Simulation summary

rhombohedral lanthanum aluminate was studied in DFT-PBEsol (remark: doubtful: it includes the strain energy of another functional's geometry), where its energy per atom referenced to the I4/mcm structure equals -0.17 meV per atom.

perovskite lanthanum scandate was studied in WC (remark: doubtful: it includes the strain energy of another functional's geometry), where its energy per atom referenced to the I4/mcm structure equals -43.11 meV per atom.

magnesium titanate perovskite (Pnma) was studied in LDA+U (remark: doubtful: it includes the strain energy of another functional's geometry), where its energy per atom referenced to the I4/mcm structure equals -191.1 meV per atom.

rhombohedral yttrium orthoaluminate (R-3c) was studied in AM05 (remark: doubtful: it includes the strain energy of another functional's geometry), where its energy per atom referenced to the I4/mcm structure equals -19.76 meV per atom.

cubic indium monotelluride (Pm-3m) was studied in PET-MAD-S 1.6 (machine-learned potential), where its energy per atom referenced to the I4/mcm structure equals 279.3 meV per atom.

cubic thallium monoselenide (Fm-3m) was studied in DFT (LDA) (remark: doubtful), where its energy per atom referenced to the I4/mcm structure equals -34.32 meV per atom.

SrHfO3 (Imma) was studied in DFT (LDA) (remark: doubtful: it includes the strain energy of another functional's geometry), where its energy per atom referenced to the I4/mcm structure equals -4.61 meV per atom.

TlAlH4 (P4/mmm) was studied in SevenNet-l3i5 (machine-learned potential), where its energy per atom referenced to the I4/mcm structure equals 0.070 meV per atom.

orthorhombic strontium stannate (Imma) was studied in DFT (LDA), where its energy per atom referenced to the I4/mcm structure equals -4.46 meV per atom.

Within revPBE, hexagonal indium monosulfide (P63mc) (remark: doubtful: it includes the strain energy of another functional's geometry) is found to have an energy per atom referenced to the I4/mcm structure of 141.9 meV per atom.

Within DFT-PBEsol, orthorhombic cesium lead bromide (Amm2) (remark: doubtful: it includes the strain energy of another functional's geometry) is found to have an energy per atom referenced to the I4/mcm structure of 1.28 meV per atom.

Within PBE+D3(BJ), fluorite-type CuAl2 (Fm-3m) (remark: doubtful: it includes the strain energy of another functional's geometry) is found to have an energy per atom referenced to the I4/mcm structure of 7.70 meV per atom.